{"compound": "Ba2BiInS5", "space_group": "Pnma, No. 62", "system": "Mg_In", "method": "r²SCAN+rVV10, against HSE06's band edges", "depth of the donor charge transition level from the CBM [eV]": 2.22, "EA − EV for Mg [eV]": 0.70, "deepest defect transition level, from the nearer of the VBM and CBM [eV]": 0.70}
{"compound": "GaSI", "space_group": "Pca2_1, No. 29", "system": "P_S", "method": "r²SCAN+rVV10, against HSE06's band edges", "depth of the donor charge transition level from the CBM [eV]": 2.75, "acceptor transition level of the dopant relative to the valence-band maximum [eV]": 0.86, "deepest defect transition level, from the nearer of the VBM and CBM [eV]": 0.86}
{"compound": "AgGaTe2", "space_group": "I-42d", "system": "interstitial H", "method": "r²SCAN+rVV10, against HSE06's band edges", "depth of the donor charge transition level from the CBM [eV]": 0.60, "acceptor charge transition level referenced to the VBM [eV]": 0.65, "deepest defect transition level, from the nearer of the VBM and CBM [eV]": 0.60, "defect formation energy of interstitial hydrogen in the +1 charge state for EF at the top of the valence band [eV]": 1.28}
{"compound": "Ba2As7I", "space_group": "P2_13, No. 198", "system": "H_i", "method": "r²SCAN, against HSE06's band edges", "depth of the donor charge transition level from the CBM [eV]": 0.98, "acceptor charge transition level referenced to the VBM [eV]": 1.29, "deepest defect transition level, from the nearer of the VBM and CBM [eV]": 0.98}